First-principles data

With DFT (r2SCAN), we obtain for Y2AgIn2 (space group Amm2) a DOS at the Fermi level of 0.71 per eV per atom.

With DFT (r2SCAN), we obtain for EuC6 (space group P63/mmc) a DOS at the Fermi level of 0.24 per eV per atom.

Calculations on La8As3NS3 (space group R-3m) with r²SCAN+rVV10 yield a DOS at the Fermi level of 0.48 per eV per atom.

With DFT (r2SCAN), we obtain for lanthanum aluminum germanide (La₂AlGe₆) (space group #12) a DOS at the Fermi level of 0.26 per eV per atom.

With DFT (r2SCAN), we obtain for SrFe2Sn2 (space group Pmmn) a DOS at the Fermi level of 0.57 per eV per atom.

With DFT (r2SCAN), we obtain for La2Rh3PdSn4 (space group P-4m2) a DOS at the Fermi level of 0.66 per eV per atom.

With DFT (r2SCAN), we obtain for WRh3 (space group P63/mmc) a DOS at the Fermi level of 0.77 per eV per atom.

With DFT (r2SCAN), we obtain for barium rhodium bismuth antimonide (Ba₂Rh₄BiSb₃) (space group #115) a DOS at the Fermi level of 0.68 per eV per atom.

With DFT (r2SCAN), we obtain for scandium titanium carbide (Sc₂Ti₂C₃) (space group #12) a DOS at the Fermi level of 0.43 per eV per atom.

With DFT (r2SCAN), we obtain for Pd3BiSe (space group Imma) a DOS at the Fermi level of 0.51 per eV per atom.

Calculations on scandium tin telluride (Sc₆SnTe₅) (space group #12) with r²SCAN+rVV10 yield a DOS at the Fermi level of 0.58 per eV per atom.

With DFT (r2SCAN), we obtain for intermetallic Cr₂RhPt (space group #25) a DOS at the Fermi level of 0.74 per eV per atom.